DFT results

RPBE on rescaled r2SCAN geometries gives a free-standing 1.11 nm thick (001) film of Al3Hf (I4/mmm) (D022 structure, 5 atomic layers, both faces Al-terminated, 300 K, current along [010]) (remark: not checked against measurements) a ballistic conductance normalised to width of 6.70 G₀/nm, a Sharvin conductance per unit area of 0.463 ×10¹⁵ S/m², a ballistic G/A as a fraction of the bulk value of 0.908 and a conductivity relative to bulk at the same constant relaxation time of 0.700.
PBEsol + non-self-consistent spin-orbit coupling on rescaled r2SCAN geometries gives a freestanding 1.3 nm (0001) film of tantalum nitride (TaN) (P-6m2, #187) (9 atomic layers, Ta-terminated on both sides, ordered O adlayer of 6.7 atoms/nm² on the top surface, T = 300 K, transport along [11-20]) (remark: not checked against measurements; a slightly lower magnetic state may exist) a ballistic conductance normalised to width of 7.44 G₀/nm, a Sharvin conductance per unit area of 0.446 ×10¹⁵ S/m², a ballistic G/A as a fraction of the bulk value of 23.5 and a conductivity relative to bulk at the same constant relaxation time of 23.5.